DFT results

compound; space group; system; functional; remark; mean electron effective mass [electron masses]
triclinic In2SiS3; P-1, no. 2; 2D sheet, 3-layer stack; rVV10; doubtful: the k-points may have missed a band edge, or a crossing of bands; 0.69
tetragonal Cs2PbCl2Br2; I4/mmm, no. 139; -; DFT-PBEsol; -; 0.31
monoclinic InSbS; C2/m, no. 12; 2D sheet, 1-layer; HSE06+D3; -; 0.25
beta-rubidium silanide; -; -; DFT-PBEsol; -; 0.86
rhombohedral Co2MoSi3; R3m, no. 160; -; DFT-r2SCAN; -; 1.42
monoclinic AgAs2; P21/c, no. 14; -; DFT (LDA); -; 0.17
rhombohedral caesium hexafluorobromate (CsBrF6); R-3, no. 148; -; DFT (LDA); -; 2.47
monoclinic La2Al2SiGeO10; C2, no. 5; -; OFR2; -; 0.47
monoclinic Bi2STeI2; Pm, no. 6; 2D sheet, 2-layer stack; DFT (LDA); -; 0.22
orthorhombic AgHgSCl; Pmma, no. 51; -; BEEF-vdW; -; 0.37
Sc4TaNb3O16; C2; -; DFT-r2SCAN; -; 2.61
monoclinic Ba4Cd2As3P; Cm, no. 8; -; DFT-PBEsol; -; 0.54